DFT results

Sn2SiGe3 (P3m1), neutral Sn vacancy (site 2 of 4), 36-atom cell, from the pure elements by GGA-PBEsol (remark: doubtful) -> formation energy 1.24 eV
InAl2N3 (P3m1), neutral In vacancy (site 2 of 2), 36-atom cell, from the pure elements by SevenNet-l3i5 (machine-learned potential) -> formation energy 4.88 eV
SrNi2As2 (I4/mmm), neutral Ni-on-As antisite, under +3% of biaxial strain in the (001) plane (on the ordered crystal's own axes), 25-atom cell, from the pure elements by MACE-MPA-0 (machine-learned potential) -> formation energy 1.48 eV
TiWAl6 (C2/m), neutral interstitial C atom, 24-atom cell, from the pure elements by PET-OMat-S (machine-learned potential) -> formation energy 1.42 eV